Relaxed structures from a DFT study of Si on Hf's site near the interface of orthorhombic Hf0.5Zr0.5O2(100) on amorphous SiO2

They can include metastable forms and reference structures, such as a clean host or a free molecule. Learned potentials proposed many of the starting structures, and made any amorphous part.

A periodic cell (Hf24O174Si38Zr25, charge +2), relaxed in HSE06:
261
Lattice="11.3069 0 0 0.0483 11.343 0 0 0 25.8547" pbc="T T T"
O 9.688 7.971 0.012
O 11.199 10.25 0.063
O 2.877 5.991 0.151
O 4.961 7.648 0.231
O 6.765 1.047 0.271
O 9.319 1.877 0.289
O 0.331 6.759 0.323
O 7.275 8.849 0.258
O 2.455 10.905 0.346
O 4.895 4.104 0.471
Zr 2.426 1.831 0.915
Zr 9.12 4.101 0.939
Hf 1.09 4.957 0.922
Hf 3.54 9.258 1.008
Zr 11.286 8.573 1.2
Zr 4.628 5.845 1.277
Zr 6.818 10.641 1.319
Hf 10.497 0.589 1.406
Hf 5.926 2.75 1.406
Hf 8.238 7.388 1.389
O 4.233 1.587 1.787
O 10.926 3.709 1.856
O 6.58 6.208 1.884
O 1.849 8.426 1.883
O 8.761 10.82 1.851
O 0.949 1.087 2.444
O 7.723 3.298 2.426
O 5.279 10.089 2.421
O 2.056 3.406 2.483
O 8.875 5.614 2.597
O 9.885 7.943 2.567
O 3.224 5.58 2.671
O 4.155 7.913 2.657
O 11.009 10.222 2.687
O 6.417 1.024 2.889
O 0.708 6.148 2.949
O 7.468 8.75 2.928
O 2.968 10.69 2.991
O 9.864 1.61 3.103
O 5.322 4.038 3.056
Zr 4.465 0.464 3.577
Zr 0.315 2.867 3.616
Zr 7.013 5.151 3.61
Zr 2.421 7.328 3.603
Zr 9.236 9.704 3.731
Hf 8.069 1.719 3.937
Hf 3.479 4.091 4.043
Hf 10.313 6.258 4.018
Hf 5.64 8.636 3.956
Hf 1.22 10.887 3.969
O 3.568 2.025 4.5
O 5.834 6.562 4.473
O 1.279 8.816 4.521
O 10.367 4.228 4.551
O 8.049 11.109 4.667
O 0.575 1.301 5.022
O 7.276 3.413 4.971
O 9.565 8.056 5.047
O 2.846 5.832 5.133
O 5.228 10.509 5.093
O 8.444 5.709 5.248
O 1.752 3.559 5.274
O 3.988 8.182 5.256
O 10.726 10.384 5.258
O 6.386 2.4 5.479
O 6.998 8.728 5.623
O 2.573 11.167 5.625
O 9.221 2.034 5.694
O 0.243 6.562 5.692
O 4.838 4.33 5.867
Zr 2.4 1.815 6.311
Zr 4.596 6.442 6.328
Zr 0.097 8.628 6.267
Zr 9.117 3.987 6.363
Zr 6.986 10.568 6.549
Hf 10.422 0.667 6.576
Hf 8.166 7.344 6.573
Hf 3.642 9.744 6.604
Hf 1.402 5.17 6.661
Si 5.579 3.233 6.909
O 4.424 1.991 7.12
O 1.938 8.672 7.144
O 10.973 4.069 7.171
O 6.436 6.369 7.167
O 8.822 10.92 7.213
O 7.253 3.529 7.49
O 0.819 1.214 7.56
O 9.873 7.956 7.643
O 3.148 5.727 7.697
O 5.313 10.246 7.702
O 11.097 10.244 7.815
O 2.03 3.418 7.942
O 8.766 5.638 7.868
O 4.261 8.026 7.859
O 6.647 0.95 8.061
O 7.485 8.912 8.133
O 3.069 11.116 8.243
O 9.708 1.999 8.302
O 0.771 6.336 8.322
O 5.168 4.021 8.389
Zr 0.196 2.939 8.939
Zr 6.924 5.246 8.929
Zr 2.511 7.47 8.895
Zr 9.317 9.777 8.9
Zr 4.827 0.7 8.973
Hf 1.27 10.873 9.141
Hf 10.234 6.428 9.198
Hf 7.934 1.893 9.345
Hf 5.696 8.763 9.312
Hf 3.379 4.085 9.424
O 1.256 8.828 9.649
O 5.735 6.681 9.675
O 10.366 4.407 9.847
O 3.589 2.033 10.016
O 8.438 11.33 10.018
O 0.661 1.272 10.054
O 9.615 8.187 10.206
O 7.347 3.711 10.316
O 2.727 5.886 10.278
O 5.161 10.524 10.263
O 8.418 6.001 10.392
O 10.778 10.419 10.367
O 3.92 8.257 10.526
O 6.226 1.476 10.645
O 1.629 3.587 10.632
O 7.074 9.011 10.867
O 4.722 4.387 11.017
O 0.029 6.607 11.006
O 9.185 2.248 11.137
O 2.294 10.894 11.072
Zr 2.19 1.577 11.513
Zr 9.049 4.297 11.487
Zr 4.458 6.471 11.459
Zr 0.157 8.71 11.456
Hf 9.971 0.433 11.676
Zr 6.744 10.985 11.728
Hf 8.253 7.593 11.827
Hf 1.222 5.311 11.888
Hf 5.895 3.078 12.121
O 6.389 6.46 12.137
O 1.853 8.294 12.265
Hf 3.362 9.58 12.346
O 10.865 4.026 12.521
O 0.286 1.515 12.557
O 8.444 11.176 12.627
O 3.019 5.855 12.836
O 9.906 8.217 12.863
O 10.958 10.358 12.943
O 3.459 0.954 12.957
O 8.782 5.844 12.971
O 6.066 1.309 13.14
O 5.201 10.422 13.109
O 7.432 3.877 13.188
O 4.623 7.814 13.165
O 1.881 3.301 13.274
Si 0.27 2.881 13.405
O 4.494 3.427 13.527
O 7.293 8.379 13.472
Si 6.119 7.322 13.554
Si 4.79 0.534 13.804
O 0.819 5.896 13.785
Si 10.341 9.298 14.028
Si 7.813 5.211 14.134
O 2.709 9.894 14.188
Si 2.299 6.156 14.338
Si 3.151 3.526 14.389
O 6.503 6.107 14.59
O 10.996 2.641 14.836
O 0.326 8.733 14.792
O 9.206 9.595 15.131
O 2.907 4.909 15.171
O 2.561 7.476 15.196
Si 1.881 8.952 15.196
O 4.751 0.689 15.418
O 2.858 2.36 15.466
O 8.675 5 15.469
O 0.327 0.278 15.976
Si 11.025 1.75 16.19
Si 4.086 1.844 16.383
O 9.507 7.349 16.435
O 5.04 3.159 16.54
O 9.477 1.568 16.598
Si 9.207 8.934 16.633
Si 9.392 5.767 16.726
O 1.779 9.562 16.703
O 10.783 5.005 17.038
Si 0.531 10.492 17.154
O 0.521 2.631 17.276
O 7.474 3.06 17.333
O 7.785 9.133 17.429
O 10.45 9.663 17.39
Si 6.019 3.575 17.764
O 3.643 1.401 17.876
Si 8.68 2.159 17.87
Si 11.07 3.803 18.102
O 8.607 5.565 18.102
O 6.076 5.148 18.163
O 0.832 11.33 18.505
O 8.079 0.937 18.716
O 9.727 3.089 18.693
Si 7.072 8.9 18.899
Si 7.321 5.799 19.014
O 5.531 2.735 19.05
O 5.458 9.04 19.179
Si 4.225 1.838 19.346
O 0.661 4.313 19.314
O 7.308 7.368 19.308
O 1.257 6.882 19.677
O 7.776 9.946 19.908
Si 8.439 0.042 20.004
Si 0.302 10.929 19.978
O 4.669 0.517 20.134
O 0.566 9.359 20.067
O 10.057 11.207 20.123
O 3.275 2.65 20.394
O 7.458 5.039 20.428
Si 1.153 5.415 20.352
O 3.083 8.684 20.407
Si 1.546 8.21 20.559
Si 4.685 8.773 20.599
O 2.624 5.089 20.905
O 0.982 0.422 21.134
O 5.072 4.34 21.234
O 7.983 0.848 21.305
Si 3.555 3.899 21.417
O 5.199 7.432 21.356
Si 4.666 0.143 21.71
Si 6.582 4.591 21.703
O 0.182 5.494 21.655
O 5.043 9.919 21.694
O 1.068 7.915 22.088
O 7.215 3.231 22.283
O 3.248 0.399 22.389
Si 7.216 1.635 22.443
O 5.722 1.038 22.542
Si 1.676 0.623 22.553
O 6.506 5.749 22.841
Si 0.449 6.598 22.81
Si 5.479 7.002 22.886
O 3.331 3.667 23.017
O 1.372 2.09 23.172
O 4.106 6.664 23.663
O 10.403 6.748 23.684
O 1.208 10.885 23.666
O 8.029 1.357 23.828
O 6.185 8.2 23.753
O 1.605 6.192 23.858
Si 2.49 2.832 24.11
Si 2.827 6.916 24.639
O 3.311 1.741 24.965
O 2.663 8.441 25.159
Si 5.897 8.672 25.243
Si 1.141 11.073 25.244
Si 7.921 1.879 25.316
Si 10.192 6.424 25.263
O 1.86 3.559 25.49
O 10.68 4.777 25.528
O 7.432 3.38 25.679
O 5.223 10.09 25.656
O 0.6 1.198 25.776
O 8.648 5.884 25.839

A periodic cell (Hf24O174Si38Zr25, charge +1, net moment 1 μB), relaxed in HSE06:
261
Lattice="11.3069 0 0 0.0483 11.343 0 0 0 25.8547" pbc="T T T"
O 9.701 7.987 0.034
O 2.906 6.003 0.106
O 11.205 10.243 0.083
O 6.745 1.091 0.173
O 4.966 7.667 0.218
O 9.319 1.89 0.276
O 0.374 6.81 0.298
O 7.282 8.86 0.258
O 2.461 10.909 0.346
O 4.939 4.173 0.371
Zr 2.387 1.82 0.944
Zr 9.13 4.132 0.931
Hf 1.123 5.026 0.95
Hf 3.55 9.246 0.978
Zr 11.278 8.582 1.244
Hf 5.916 2.803 1.326
Zr 4.659 5.86 1.275
Zr 6.836 10.705 1.257
Hf 10.458 0.598 1.425
Hf 8.228 7.4 1.405
O 4.216 1.664 1.808
O 10.947 3.741 1.835
O 8.768 10.773 1.771
O 6.588 6.243 1.865
O 1.866 8.479 1.88
O 7.658 3.343 2.349
O 5.307 10.084 2.381
O 0.902 1.087 2.455
O 2.041 3.359 2.52
O 3.112 5.605 2.554
O 8.899 5.614 2.588
O 9.871 7.954 2.591
O 6.464 1.025 2.748
O 4.151 7.918 2.667
O 10.983 10.239 2.712
O 0.688 6.219 2.928
O 5.258 4.12 2.972
O 7.471 8.706 2.979
O 2.971 10.798 3
O 9.79 1.676 3.088
Zr 4.577 0.413 3.49
Zr 0.218 2.885 3.621
Zr 7.077 5.142 3.649
Zr 2.41 7.357 3.618
Zr 9.212 9.716 3.756
Hf 3.393 4.151 3.925
Hf 7.974 1.855 3.989
Hf 10.292 6.314 4.048
Hf 5.655 8.588 3.995
Hf 1.206 10.891 3.981
O 10.42 4.297 4.549
O 5.809 6.53 4.509
O 1.285 8.839 4.511
O 3.826 2.075 4.626
O 8.051 11.156 4.577
O 7.505 3.615 4.885
O 0.505 1.3 5.031
O 5.086 10.408 5.019
O 2.838 5.786 5.081
O 9.581 8.126 5.082
O 1.743 3.507 5.229
O 8.472 5.877 5.238
O 3.96 8.099 5.284
O 10.716 10.396 5.273
O 6.168 1.496 5.427
O 4.8 4.086 5.731
O 0.259 6.579 5.696
O 6.955 8.848 5.688
O 2.501 11.153 5.668
O 9.165 2.02 5.755
Si 4.944 2.478 5.842
Zr 8.976 4.064 6.348
Zr 4.599 6.361 6.326
Zr 0.067 8.659 6.29
Zr 2.126 1.765 6.353
Zr 6.845 10.952 6.369
Hf 10.282 0.617 6.631
Hf 1.308 5.107 6.642
Hf 8.125 7.46 6.616
Hf 3.63 9.701 6.606
O 4.143 1.862 7.12
O 10.904 3.976 7.165
O 6.415 6.245 7.15
O 1.92 8.62 7.151
O 8.682 10.783 7.17
O 0.745 1.111 7.597
O 5.356 10.223 7.631
O 3.135 5.597 7.657
O 9.913 7.975 7.654
O 8.779 5.764 7.844
O 11.033 10.215 7.844
O 1.911 3.348 7.943
O 7.758 3.486 7.914
O 4.258 7.958 7.856
O 6.591 0.977 8.067
O 0.765 6.261 8.323
O 7.524 8.605 8.339
O 3.055 10.944 8.307
O 9.752 1.7 8.436
O 5.231 4.029 8.809
Zr 7.018 5.226 8.949
Zr 2.489 7.428 8.874
Zr 9.235 9.753 8.928
Zr 4.796 0.66 8.978
Zr 0.071 2.876 8.973
Hf 10.22 6.445 9.194
Hf 1.233 10.814 9.163
Hf 7.883 1.968 9.345
Hf 5.714 8.706 9.298
Hf 3.27 4.029 9.374
O 5.745 6.659 9.718
O 1.228 8.762 9.661
O 10.316 4.389 9.837
O 3.514 1.968 9.973
O 8.354 11.279 10.042
O 0.67 1.226 10.079
O 9.604 8.177 10.248
O 5.179 10.493 10.229
O 2.718 5.851 10.258
O 8.44 5.989 10.415
O 10.752 10.386 10.38
O 7.298 3.741 10.519
O 3.892 8.224 10.532
O 6.195 1.473 10.645
O 1.595 3.562 10.65
O 4.664 4.295 10.983
O 11.321 6.577 11.018
O 7.018 8.975 10.958
O 9.203 2.244 11.119
O 2.28 10.842 11.111
Zr 4.468 6.452 11.422
Zr 2.182 1.543 11.512
Zr 9.051 4.293 11.532
Zr 0.135 8.683 11.47
Hf 9.955 0.42 11.664
Zr 6.756 10.974 11.695
Hf 1.224 5.293 11.883
Hf 8.232 7.571 11.857
Hf 5.944 3.053 12.137
O 6.376 6.37 12.171
O 1.829 8.255 12.295
Hf 3.355 9.522 12.34
O 10.874 4.013 12.536
O 0.276 1.497 12.575
O 8.443 11.167 12.64
O 3.022 5.833 12.819
O 9.893 8.199 12.891
O 10.952 10.345 12.947
O 3.471 0.99 12.966
O 8.77 5.825 13.01
O 5.178 10.409 13.085
O 6.082 1.288 13.15
O 4.624 7.768 13.161
O 1.894 3.289 13.273
O 7.475 3.814 13.277
Si 0.287 2.868 13.408
O 4.516 3.465 13.512
O 7.284 8.293 13.534
Si 6.102 7.244 13.578
Si 4.792 0.516 13.791
O 0.824 5.882 13.788
Si 10.337 9.295 14.034
Si 7.815 5.173 14.177
O 2.711 9.882 14.19
Si 2.306 6.15 14.322
Si 3.17 3.531 14.371
O 6.482 6.038 14.63
O 0.318 8.738 14.816
O 11.037 2.659 14.855
O 9.206 9.6 15.142
O 2.922 4.91 15.163
O 2.557 7.467 15.193
Si 1.881 8.946 15.197
O 4.758 0.672 15.413
O 2.889 2.372 15.462
O 8.695 5.008 15.51
O 0.362 0.288 15.983
Si 11.063 1.761 16.195
Si 4.11 1.837 16.373
O 5.079 3.142 16.535
O 9.531 7.36 16.472
O 9.512 1.577 16.596
Si 9.221 8.946 16.641
O 1.787 9.556 16.711
Si 9.419 5.777 16.751
O 10.811 5.014 17.063
Si 0.55 10.499 17.159
O 0.551 2.637 17.293
O 7.502 3.053 17.352
O 7.796 9.148 17.432
O 10.457 9.688 17.399
Si 6.043 3.568 17.763
O 3.662 1.412 17.875
Si 8.714 2.152 17.871
Si 11.095 3.804 18.117
O 6.1 5.144 18.149
O 8.641 5.567 18.133
O 0.796 0.004 18.509
O 8.123 0.91 18.695
O 9.754 3.081 18.705
Si 7.086 8.908 18.897
Si 7.333 5.8 19.012
O 5.544 2.744 19.058
O 5.475 9.069 19.18
Si 4.232 1.851 19.349
O 0.679 4.312 19.336
O 7.304 7.371 19.293
O 1.288 6.884 19.678
O 7.807 9.934 19.915
Si 8.466 0.034 20
O 0.599 9.367 20.042
Si 0.328 10.938 19.985
O 4.668 0.531 20.145
O 10.082 11.204 20.154
O 3.284 2.664 20.399
O 7.457 5.047 20.427
Si 1.161 5.425 20.366
O 3.107 8.688 20.412
Si 1.568 8.218 20.554
Si 4.708 8.79 20.601
O 2.62 5.093 20.941
O 1.011 0.422 21.147
O 5.073 4.35 21.249
O 7.979 0.861 21.272
O 5.242 7.45 21.342
Si 3.557 3.902 21.442
O 0.168 5.527 21.649
Si 4.676 0.157 21.722
Si 6.586 4.599 21.705
O 5.058 9.933 21.698
O 1.068 7.942 22.077
O 7.226 3.238 22.27
O 3.264 0.409 22.413
Si 7.236 1.643 22.429
O 5.742 1.047 22.546
Si 1.689 0.631 22.577
O 6.526 5.76 22.838
Si 0.449 6.628 22.808
Si 5.506 7.017 22.876
O 3.341 3.663 23.04
O 1.384 2.099 23.193
O 4.119 6.686 23.623
O 10.412 6.789 23.687
O 6.213 8.206 23.748
O 1.21 10.891 23.679
O 8.085 1.37 23.789
O 1.622 6.208 23.825
Si 2.495 2.842 24.148
Si 2.846 6.927 24.609
O 3.312 1.747 24.998
O 2.688 8.456 25.123
Si 5.915 8.684 25.237
Si 7.944 1.914 25.272
Si 10.209 6.459 25.271
Si 1.134 11.069 25.262
O 1.865 3.567 25.528
O 10.708 4.827 25.536
O 7.469 3.419 25.606
O 5.237 10.107 25.617
O 0.585 1.195 25.783
O 8.66 5.908 25.829

A periodic cell (Hf24O174Si38Zr25), relaxed in HSE06:
261
Lattice="11.3069 0 0 0.0483 11.343 0 0 0 25.8547" pbc="T T T"
O 9.681 8.017 0.034
O 11.175 10.275 0.088
O 2.878 6.026 0.164
O 6.737 1.094 0.253
O 9.297 1.909 0.276
O 0.337 6.82 0.317
O 4.942 7.688 0.251
O 7.259 8.897 0.276
O 4.899 4.179 0.425
O 2.428 10.94 0.36
Zr 2.372 1.86 0.934
Zr 9.097 4.153 0.933
Hf 1.084 5.014 0.949
Hf 3.53 9.307 1.059
Zr 11.269 8.61 1.244
Zr 4.641 5.882 1.321
Zr 6.806 10.704 1.331
Hf 5.893 2.815 1.382
Hf 8.218 7.43 1.411
Hf 10.437 0.637 1.45
O 4.202 1.641 1.764
O 10.902 3.738 1.826
O 8.743 10.823 1.821
O 6.586 6.258 1.867
O 1.845 8.465 1.889
O 2.006 3.426 2.44
O 7.671 3.363 2.37
O 5.283 10.114 2.434
O 0.902 1.112 2.454
O 3.172 5.6 2.649
O 8.901 5.649 2.576
O 9.862 7.989 2.596
O 4.143 7.94 2.686
O 10.97 10.268 2.717
O 6.39 1.104 2.881
O 0.695 6.199 2.919
O 5.286 4.097 3.018
O 7.457 8.763 2.971
O 2.953 10.726 2.979
O 9.768 1.693 3.112
Zr 4.469 0.507 3.563
Zr 0.229 2.901 3.613
Zr 2.415 7.337 3.624
Zr 7.085 5.17 3.654
Zr 9.199 9.765 3.779
Hf 7.956 1.908 4.043
Hf 3.426 4.067 3.984
Hf 10.302 6.342 4.037
Hf 5.648 8.653 4.019
Hf 1.206 10.899 3.983
O 3.44 1.981 4.44
O 10.394 4.311 4.528
O 5.814 6.558 4.501
O 1.249 8.822 4.497
O 8.017 11.21 4.617
O 7.534 3.679 4.915
O 0.498 1.312 5.018
O 2.852 5.798 5.125
O 9.587 8.156 5.078
O 5.101 10.498 5.067
O 1.671 3.578 5.207
O 8.497 5.92 5.216
O 3.969 8.139 5.282
O 10.707 10.415 5.279
O 4.692 4.04 5.749
O 0.253 6.571 5.696
O 6.958 8.871 5.686
O 2.459 11.093 5.689
O 6.187 1.73 5.762
O 9.206 2.045 5.774
Zr 2.212 1.808 6.242
Zr 9.065 4.095 6.31
Zr 4.601 6.381 6.302
Zr 0.09 8.659 6.274
Zr 6.826 11.068 6.4
Hf 10.335 0.64 6.643
Hf 8.126 7.481 6.589
Hf 3.649 9.718 6.63
Si 5.256 2.799 6.682
Hf 1.368 5.13 6.651
O 6.44 6.207 7.101
O 1.943 8.58 7.14
O 4.089 1.71 7.155
O 10.96 3.986 7.169
O 8.677 10.826 7.203
O 0.827 1.115 7.577
O 9.925 7.967 7.643
O 3.201 5.61 7.688
O 5.406 10.208 7.672
O 8.787 5.749 7.819
O 4.291 7.955 7.844
O 11.05 10.211 7.833
O 1.998 3.368 7.9
O 7.882 3.432 7.894
O 6.576 0.981 8.154
O 5.317 3.65 8.169
O 0.792 6.265 8.327
O 7.546 8.565 8.346
O 3.089 10.826 8.376
O 9.826 1.671 8.475
Zr 7.033 5.135 8.84
Zr 0.177 2.87 8.936
Zr 2.523 7.417 8.874
Zr 9.252 9.739 8.904
Zr 4.788 0.585 9.039
Hf 1.24 10.809 9.149
Hf 10.235 6.421 9.17
Hf 3.425 3.988 9.333
Hf 5.735 8.656 9.288
Hf 7.943 1.929 9.359
O 5.725 6.539 9.64
O 1.251 8.754 9.659
O 10.356 4.355 9.828
O 3.568 1.95 9.989
O 0.702 1.212 10.083
O 8.382 11.25 10.067
O 2.755 5.797 10.226
O 9.628 8.149 10.233
O 5.178 10.418 10.289
O 8.444 5.948 10.368
O 10.771 10.366 10.372
O 7.292 3.698 10.451
O 3.919 8.158 10.518
O 1.666 3.537 10.581
O 6.218 1.418 10.69
O 4.713 4.266 10.94
O 7.042 8.933 10.944
O 0.042 6.557 10.994
O 2.318 10.835 11.118
O 9.183 2.216 11.158
Zr 4.497 6.365 11.393
Zr 2.202 1.528 11.511
Zr 9.061 4.267 11.489
Zr 0.158 8.659 11.451
Hf 9.965 0.392 11.661
Zr 6.776 10.939 11.727
Hf 1.254 5.255 11.825
Hf 8.262 7.536 11.818
Hf 5.938 3.027 12.113
O 6.41 6.359 12.131
O 1.85 8.24 12.286
Hf 3.396 9.479 12.306
O 10.893 3.987 12.496
O 0.288 1.475 12.577
O 8.467 11.13 12.66
O 3.031 5.811 12.791
O 9.907 8.177 12.876
O 10.969 10.325 12.938
O 3.496 1.008 12.971
O 8.798 5.795 12.981
O 4.644 7.737 13.134
O 5.185 10.396 13.11
O 6.104 1.273 13.18
O 1.905 3.276 13.246
O 7.478 3.801 13.241
Si 0.295 2.856 13.39
O 4.537 3.455 13.524
Si 6.126 7.231 13.538
O 7.309 8.278 13.504
O 0.827 5.864 13.734
Si 4.803 0.511 13.8
Si 10.34 9.275 14.015
Si 7.829 5.154 14.14
O 2.727 9.865 14.159
Si 2.301 6.139 14.281
Si 3.177 3.525 14.351
O 6.5 6.024 14.592
O 11.049 2.665 14.847
O 0.318 8.727 14.809
O 2.911 4.904 15.138
O 9.211 9.586 15.13
O 2.55 7.452 15.164
Si 1.888 8.938 15.163
O 4.752 0.671 15.426
O 2.88 2.376 15.454
O 8.698 4.998 15.489
O 0.358 0.297 15.983
Si 11.061 1.771 16.191
Si 4.098 1.844 16.366
O 5.066 3.151 16.54
O 9.52 7.354 16.469
O 9.509 1.59 16.597
Si 9.224 8.943 16.631
Si 9.403 5.769 16.737
O 1.797 9.558 16.679
O 10.797 5.014 17.065
Si 0.559 10.493 17.142
O 0.541 2.642 17.301
O 7.493 3.064 17.346
O 7.804 9.153 17.438
O 10.467 9.679 17.385
Si 6.032 3.571 17.765
O 3.643 1.424 17.868
Si 8.703 2.163 17.869
Si 11.083 3.81 18.123
O 8.618 5.562 18.117
O 6.086 5.145 18.168
O 0.859 11.325 18.502
O 8.098 0.932 18.704
O 9.741 3.088 18.709
Si 7.087 8.914 18.901
Si 7.327 5.804 19.018
O 5.541 2.734 19.054
O 5.474 9.06 19.191
Si 4.218 1.855 19.34
O 0.656 4.326 19.348
O 7.311 7.377 19.296
O 1.265 6.895 19.686
O 7.795 9.953 19.918
Si 8.454 0.054 20.006
Si 0.32 10.94 19.977
O 4.636 0.526 20.128
O 0.574 9.368 20.062
O 10.073 11.224 20.118
O 3.278 2.677 20.388
O 7.456 5.066 20.441
Si 1.154 5.436 20.377
O 3.096 8.696 20.404
Si 1.557 8.225 20.565
Si 4.698 8.793 20.612
O 2.63 5.109 20.911
O 0.989 0.428 21.142
O 5.074 4.355 21.241
O 7.986 0.871 21.295
Si 3.555 3.915 21.43
O 5.217 7.46 21.374
Si 4.649 0.168 21.711
Si 6.579 4.617 21.718
O 0.188 5.53 21.678
O 5.047 9.947 21.697
O 1.075 7.947 22.09
O 7.223 3.253 22.275
O 3.237 0.411 22.399
Si 7.216 1.656 22.441
O 5.715 1.075 22.512
Si 1.664 0.645 22.577
Si 0.456 6.64 22.837
O 6.504 5.775 22.851
Si 5.48 7.033 22.916
O 3.324 3.679 23.021
O 1.36 2.126 23.157
O 4.101 6.693 23.669
O 10.406 6.81 23.692
O 1.182 10.922 23.687
O 8.016 1.368 23.822
O 6.178 8.232 23.78
O 1.619 6.236 23.864
Si 2.466 2.862 24.128
Si 2.834 6.96 24.671
O 3.274 1.759 24.966
O 2.672 8.488 25.163
Si 7.903 1.918 25.31
Si 10.188 6.481 25.28
Si 5.878 8.713 25.275
Si 1.107 11.103 25.275
O 1.837 3.599 25.487
O 10.676 4.841 25.528
O 7.425 3.425 25.626
O 5.205 10.134 25.664
O 0.559 1.231 25.784
O 8.635 5.938 25.824
